Simulation summary

## W2Ti2C3 (C2/m)
optB86b-vdW results
remark: doubtful: it includes the strain energy of another functional's geometry
ΔH_f: -0.61 eV per atom

## PdInAu (F-43m)
rSCAN results
density of states within about 0.4 eV of the Fermi energy: 0.430 states/eV per atom

## CoSbTe (P2_13)
vdW-DF3-opt1 results
electron band mass: 1.47 m₀

## Ta4Nb3HfGe4 (Amm2)
DFT-PBEsol results
ΔH_f: -0.44 eV per atom

## YCo2Ag (P4/mmm)
SCAN+rVV10 results
remark: doubtful: it relaxed to a cell whose proportions differ from the given one's by over 8%
net magnetic moment μ: 0.65 μ_B/atom

## CdAu2SiSe2Te2 (Fmm2)
PET-MAD-S 1.6+D3(BJ) (machine-learned potential) results
ΔH_f: -0.17 eV per atom

## ZnCr2 (I4/mmm)
DFT-PBEsol results
remark: not the ground state; doubtful
average volume per atom: 12.0 Å3/atom

## AlCa2NO2 (Cmc2_1)
MS1 results
average volume per atom: 15.0 Å3/atom